First-principles data

According to LDA on r²SCAN+rVV10 geometries, an unsupported (001) nanosheet comprising 6 cationic layers of antipolar Pbca-Hf0.5Zr0.5O2 (indexed on a 10.0 × 5.2 × 5.1 Å cell, Hf and Zr in alternate planes, bare, doped with 1 Ge for Hf per 53 Å² cell, dopants in the middle layers) (remark: not checked against measurements) has an E_sol (from rutile GeO2, releasing m-HfO2) of 1.026 eV per Ge and an absolute value of the change in the vacuum potential jump on dopant incorporation of 0.11 eV. At the r²SCAN+rVV10//rev-vdW-DF2 level, the reaction Si2Cl6* → 2 SiCl3* on Si-terminated C54-TiSi2(111) precovered with 8.8 Si per nm² (1.36 nm² cell) (remark: the same calculation in rev-vdW-DF2 missed its lab check on clean surfaces' barriers; DFT didn't follow the whole path; the clean surface's value is doubtful) shows a transition-state destabilization relative to the clean surface, both energies referenced to the gas (positive = less stable) of 0.02 eV. At the HSE06 on r²SCAN geometries level, Ge on As's site at the As core of the 30° Shockley partial in GaAs (space group F-43m) (Burgers vector 1/6⟨112⟩, line along ⟨110⟩, glide plane (111), core structure: glide set, with its core atoms paired along the line, one defect per 16.0 Å of line) (remark: the same calculation in r2SCAN missed its lab check in Si; includes the potential of a charged line, which depends on the cell) shows a defect–dislocation binding energy for q = -1, positive for attraction of 0.64 eV. According to r²SCAN ΔSCF on r²SCAN+rVV10 geometries, a surface C atom (bonded to 3 C, and to Cl of the adsorbate; 0.1 Å above the adsorbate-free surface's top heavy atom) beside intact adsorbed HfCl4 on bare diamond(100), with symmetric dimers (2×1) (coverage 0.99 per nm²) (remark: its lab check passed, but had no case like this; a lower magnetic state wasn't used) has a BE(C 1s) relative to E_vac of the surface prior to adsorption (single-line experimental calibration) of 291.81 eV, a C 1s core-level shift with respect to the substrate line of 0.85 eV, an initial-state C 1s chemical shift referenced to the substrate signal of 1.08 eV and a core-hole screening contribution to the C 1s BE shift relative to the substrate signal of -0.23 eV.